Task: estimate the HSE06 on r2SCAN+rVV10 geometries result for wz-GaN ((0001) film with εxx = εyy = +2% in the film plane, all dipoles reversed together via the layered hexagonal structure) (remark: not checked against measurements).
Answer: switching barrier Eb 491.6 meV per formula unit

Q: What does LDA on r2SCAN+rVV10 geometries give for an unsupported (111) nanosheet comprising 2 cationic layers of orthorhombic Pca21-ZrO2 (polarized along c, with F⁻ adsorbates on the positive surface and fluorine substituted for oxygen on the negative, each at a coverage of 1 per 46 Å²) (remark: not checked against measurements)?
A: The surface energy (mean of both faces, relative to the crystal and free HF and H2O at 0 K) is 0.93 J/m2, the excess energy over the bulk monoclinic (P21/c) polymorph and free HF and H2O molecules at 0 K is 706.2 meV per cation, the energy of the parent bulk crystal relative to the bulk monoclinic (P21/c) phase is 40.1 meV per cation, the ΔE_rxn per surface charge pair for bare slab + HF → modified slab + H2O is -2.717 eV and the vacuum level on the side the polarization points toward minus that on the opposite side is 0.51 eV.

Task: estimate the r2SCAN+rVV10//rev-vdW-DF2 result for the step c-[CH2CH2CH2CHCH](ad) → c-[CH2CH2CHCHCH](ad) + H(ad) on the Si-terminated (112) facet of tetragonal-phase MoSi2 (remark: not checked against measurements; the surface itself rearranges).
Answer: reaction energy with each species adsorbed separately -0.06 eV

Task: estimate the HSE06-D3(BJ)//r2SCAN+rVV10 result for the reaction In(acac)2* + F* + Hacac(g) → In(acac)3* + HF(g) at a top In atom (originally bonded to 6 F) on InF3 (01-12) (1.17 nm² surface cell) (remark: not checked against measurements; a state may be metastable; crowded by its periodic images).
Answer: ligand-uptake reaction energy 1.14 eV

Q: What does HSE06 on r2SCAN+rVV10 geometries give for Zn/Hf co-substituted AlN in the layered hexagonal phase, kept flat, with cation-site fractions of 16.7% and 16.7%, respectively (zero stress, one Al32Zn8Hf8N48 special quasirandom structure (SQS)) (remark: not checked against measurements)?
A: The ΔEv relative to wurtzite (anion alignment) is 0.80 eV and the CBM offset from the wurtzite phase with alignment at the anions is -0.44 eV.

Task: estimate the rev-vdW-DF2//r2SCAN+rVV10 result for the ligand transfer F* + AlCl(CH3)2 → Cl* + AlF(CH3)2, which hands Cl to a top Al atom (originally bonded to 3 O and 3 F) on fluorinated α-Al2O3(0001), θ(F) = 15.3 nm⁻² (1.37 nm² surface cell) (remark: not checked against measurements).
Answer: adsorption energy before reaction (negative if bound) -0.34 eV and energy of reaction from isolated reactants to desorbed products, with the surface in its most stable structure found 0.86 eV

Q: What does DLPNO-CCSD(T)/CBS//B3LYP-D4 plus ωB97M-V/SMD solvation give for the aqueous cleavage of the Si-C bond of SiF3-CH2SiH3 (a cluster model of SiC or SiCO) by F⁻ (3 further explicit waters, etchant at 1 mol/L, associative path) (remark: this method missed its lab check; the change with temperature is unreliable)?
A: The log10 k (Eyring, per bond, k in s⁻¹, 80 °C, 1 M etchant) is -6.9.

Q: What does PBE0-D3(BJ)/SMD//B3LYP-D4 give for the reaction HBr + Ga(OH)2(SbH2)(H2O) → GaBr(OH)2(H2O) + SbH3 in aqueous solution (1 M in pure H2O, no dissociation, no explicit solvent waters) (remark: checked against only a few measurements)?
A: The reaction Gibbs energy ΔrG at 25 °C is -66.6 kJ mol⁻¹.

Q: What does r2SCAN give for a substitutional W impurity in cubic Rh (metallic rhodium) (Fm-3m) (remark: not checked against measurements)?
A: The dissolution energy of W, referenced to bulk W is -1.12 eV.

Task: estimate the PBEsol result for a freestanding [110]-oriented nanowire, 0.46 nm in diameter, of cubic Pt (platinum) (Fm-3m) (3 atoms in one repeat length) (remark: functionals differ widely on its moments; its moments gain little, and may vanish with more k-points).
Answer: largest atomic moment, m_max 0.29 Bohr magnetons, lowest signed atom-resolved magnetic moment (positive along the largest moment) 0.16 Bohr magnetons and sum of local magnetic moments per 3-atom cell 0.74 Bohr magnetons

Q: What does rev-vdW-DF2 give for WO2(C2H5)Cl(ads) → WO2(C2H4)Cl(ads) + H(ads) on the W(110) surface (remark: this method missed its lab check)?
A: The energy barrier for the surface reaction from the adsorbed initial state is 0.95 eV.

Task: estimate the RPBE//rev-vdW-DF2 result for COOH(a) → CO2(a) + H(a) on the Mo(110) surface with a preadsorbed oxygen density of 10.7 atoms/nm² (surface cell area 1.12 nm²) (remark: the layer has a lower arrangement that the search missed; the barrier may be far too high, as the path may not begin at the reactant's lowest pose; the layer rearranges into a higher form than its reference, and a lower one may exist).
Answer: energy barrier for the surface reaction from the adsorbed initial state 1.92 eV and TS energy shift, covered minus clean surface, gas-referenced 1.26 eV

Q: What does LDA give for polar orthorhombic (Pca21) ZrO2 with In on 6.25% of the cation sites and compensating vacancies on 1.56% of the O sites ((001) film at -2% biaxial strain, one quasi-random Zr30In2O63 cell, single domain, axis 1 the long one and 3 along the polarization as counted from fluorite) (remark: not checked against measurements; functionals disagree widely)?
A: The piezoelectric modulus d33,f of a laterally clamped film along the surface normal is -2.23 pm/V.

Task: estimate the ωB97M(2)//PBE0-D3(BJ) result for the gas-phase reaction S(NMe2) → S + NMe2 (remark: not checked against measurements).
Answer: enthalpy of bond dissociation at 298 K 316.9 kJ mol⁻¹

Task: estimate the HSE06 result for substitutional F at the O site in an amorphous HfO2 stack between TiN(111) electrodes with 5.2 extra O/nm² (1.9 Å from the outermost atomic plane of the electrode at interface 1, coordinated by 1 Hf and 3 Ti, 8.6×10¹³ cm⁻²) (remark: one site in one model; the defect moves or rebonds away from this site; includes a wider rearrangement of the stack; run without spin; not checked against measurements).
Answer: E_f(EF,electrode) relative to molecular F2 and molecular O2 -1.35 eV

Task: estimate the HSE06 result for a defect pair of a substitutional Al impurity and an interstitial Co atom in diamond cubic elemental silicon (charge 0, spin 1, about C3v symmetry, nucleus: Si with 4 Si at 2.34 to 2.39 Å and 1 Co at 2.47 Å, 2.47 Å from the atom with the most spin, mean of 3 alike) (remark: the isotropic part lacks core polarization).
Answer: ²⁹Si A-tensor principal component of least magnitude -4.29 MHz, intermediate-magnitude principal value of the ²⁹Si hyperfine tensor -5.88 MHz and largest-magnitude principal component of A(²⁹Si) -6.70 MHz

Q: What does r2SCAN ΔSCF on r2SCAN+rVV10 geometries give for a C atom (in C5H7O2; bonded to H and 2 C) of reacted acetylacetone (enol) (split into C5H7O2 (on Hf) and H (on O)) on clean monoclinic HfO2(-111) slab (coverage 0.76 × 10¹⁴ cm⁻²) (remark: not checked against measurements; other products may be lower)?
A: The C 1s core-level shift (CLS) referenced to the C with H and 2 C as bonded neighbors in an isolated Hacac molecule is -0.59 eV, the initial-state part of the C 1s shift (relative to C bonded to H and 2 C in gaseous Hacac) is 0.67 eV and the final-state (screening) part of the C 1s shift (relative to C bonded to H and 2 C in gaseous Hacac) is -1.26 eV.

Task: estimate the B2GP-PLYP-D3(BJ)//ωB97X-D3(BJ) result for gaseous Mo(OMe)4 (name: tetramethoxomolybdenum) (remark: not checked against measurements; a ground state's spin is unsure).
Answer: vertical ionization potential 6.31 eV, IE_ad 5.89 eV, EA (adiabatic) 0.67 eV and vertical electron detachment energy of the anion 2.02 eV

Q: What does ωB97X-D3(BJ) give for the gas-phase protolysis Rh(CH2CHCHCH2)Cp + HCOOH → Rh(CH2CHCHCH2)(HCOO) + CpH?
A: The entropy of reaction at 298 K and 1 bar is 10.1 J/(mol K) and the ZPE correction to ΔH_rxn is -4.1 kJ mol⁻¹.

Task: estimate the PBE0-D3(BJ)//ωB97X-D3(BJ) result for the gas-phase dissociative electron attachment e⁻ + AlMe(Me-amd) → Al(Me-amd) + CH3⁻ (Me-amd: N,N'-dimethylacetamidinato) (remark: not checked against measurements).
Answer: thermodynamic energy threshold E_thr at 0 K 2.21 eV

Q: What does r2SCAN give for one additional H atom incorporated in an amorphous Ti42Si8N50 matrix (one supercell, highest-energy transition state of the easiest percolating path, with Ti atoms at 1.84, 2.00 and 2.14 Å) (remark: a learned potential made the glass)?
A: The partial charge on hydrogen from Bader analysis is -0.48 e, the approximate partial volume of H is 0.3 Å³, the change in the cell's magnetic moment on adding H is 1.42 μB and the displacement of the most displaced host atom (N) is 0.43 angstrom.

Q: What does r2SCAN+rVV10 give for K on Ge's site in α-GeTe (R3m)?
A: The distance between K and its nearest neighbor Te in the -1 charge state is 3.18 angstrom and the potassium displacement from the lattice site in the -1 charge state is 0.24 angstrom.

Task: estimate the PBEsol result for substitutional Cl on the Ni site at the Σ3 (111)[1-10] symmetric tilt grain boundary of CsCl-type NiAl (1 solute atom per 0.57 nm²) (remark: not checked against measurements).
Answer: lowest segregation energy, referenced to a substitutional site in bulk NiAl (negative values favour segregation) -1.38 eV

Task: estimate the PBE0-D3(BJ)//ωB97X-D3(BJ) result for the gas-phase dissociative electron attachment e⁻ + Mo(NtBu)(NH2)2 → Mo(NtBu)(NH2) + NH2⁻ (remark: not checked against measurements; a ground state's spin is unsure).
Answer: thermodynamic energy threshold E_thr at 0 K 2.67 eV

Q: What does rev-vdW-DF2 give for solid Nb(C5H15N2Si)2(NHtBu)(NtBu) (C5H15N2Si has SMILES CN(C)[N-][Si](C)(C)C) (disordered molecular crystal modeled as ordered, space group P21/c, 4 formula units in the primitive cell) (remark: this method missed its lab check on differences between like compounds; this functional's sublimation energies depend on the pseudopotentials)?
A: The E_sub (no ZPE or thermal corrections) is 131.5 kJ mol⁻¹, the latent heat of sublimation at 298 K, estimated by subtracting 2RT from the static energy is 126.6 kJ mol⁻¹, the negative of the intermolecular lattice energy is 139.5 kJ mol⁻¹ and the molecular relaxation energy (gas-phase minimum minus isolated molecule at its crystal geometry) is -8.0 kJ mol⁻¹.

Task: estimate the CCSD(T)//ωB97X-D3(BJ) result for the reaction VOBr3(g) → VOBr2(g) + Br(g) (remark: not checked against measurements; some of this molecule's thresholds have a large triples correction).
Answer: bond dissociation energy D_0 2.87 eV

Task: estimate the r2SCAN result for an O atom (bonded to 2 In and 2 Ga; 2.77 Å from the defect) at interstitial H (charge -1; as H on metal; nearest metals Zn at 1.7 Å, In at 1.9 Å, In at 3.0 Å, In at 3.3 Å and Ga at 3.4 Å) in amorphous In-Ga-Zn oxide (In:Ga:Zn = 3:1:1) (remark: such values missed their lab check; a learned potential made the glass; usually not the lowest form at this charge).
Answer: ¹⁷O quadrupolar coupling constant C_Q 3.27 MHz and quadrupolar asymmetry parameter ηQ 0.69

Q: What does transition-state theory on r2SCAN+rVV10 give for the reaction N-H* + HfCp(NMe2)3 → N-Hf(C5H5)(NMe2)2* + HNMe2 (HfCp(NMe2)3 = (cyclopentadienyl)tris(dimethylamido)hafnium) at a full inhibitor layer of methanesulfonic acid (bound by MeSO3H + NH2* → CH3SO3* + NH3; 3.4 per nm²) on a-Si3N4 surface bearing 4.3 NH2 groups and 4.3 NH groups per nm² (lateral cell area 1.16 nm², under 10 Pa of gas) (remark: not checked against measurements; a spectator ligand has slipped on or left its metal; from a constrained structure, not a true saddle; its edge-sharing tetrahedra may be unusually reactive; one patch of a glass that a learned potential made; the slab has a lower form; with estimated vibrations)?
A: The log10 of the net turnover frequency in s⁻¹ at 150 °C, neglecting competing reactions is -25.1, the log10 of the net turnover frequency in s⁻¹ at 250 °C, neglecting competing reactions is -21.2 and the log10 of the net turnover frequency in s⁻¹ at 350 °C, neglecting competing reactions is -18.4.

Q: What does HISS give for nitrogen vacancy (V_N) in the vicinity of the Si2N2O/Si(001) interface (1.4 Å into the amorphous Si2N2O from interface 1, total charge +2, reaction: H in the N vacancy → the vacancy + H on a nearby anion) (remark: one path at one site in one model; the products have a lower arrangement; not checked against measurements)?
A: The reverse barrier is 0.86 eV and the energy change of the reaction (products minus reactants) is 0.89 eV.

Q: What does LDA + Landauer transport give for the junction of 2 hcp Ti(0001) monolayers sandwiched between bcc W(110) electrodes (from bottom to top, 15:14:15 cell coincidence, strain no more than 1.3%, close-packed rows aligned) (remark: the same calculation in r2SCAN missed its lab check on sharp joins of pure metals; an idealized interface; a layer is distorted or partly rebuilt; its magnetic state is unsure)?
A: The spin-up resistance-area product is 3.56 fΩ m² and the spin-down specific resistance is 3.56 fΩ m².

Q: What does r2SCAN + a Boltzmann size-effect model give for cubic Li-Ag-Sn compound Li2AgSn (F-43m) ((001) single crystal, in-plane transport perpendicular to [110], fully diffuse surface scattering (p = 0)) (remark: not checked against measurements; its bulk resistivity comes from a calculation that missed its lab check)?
A: The resistivity of a 5 nm wide square wire at 295 K is 33.8 μΩ-cm, the resistivity of a 10 nm wide square wire at 295 K is 21.1 μΩ-cm and the resistivity of a 20 nm wide square wire at 295 K is 14.7 μΩ-cm.

Q: What does PBEsol give for the [010] step on the (100) surface of cubic Cu (copper) (Fm-3m) (unreconstructed, monatomic step, from vicinal (501), terrace width 8.9 Å)?
A: The E_step(unrelaxed) − E_step(relaxed) per step period is 55 meV, the number of missing neighbors within 3.03 Å per step period, in excess of those of the terraces is 2, the period along the step edge is 3.57 angstrom and the height difference between adjacent terraces is 1.78 angstrom.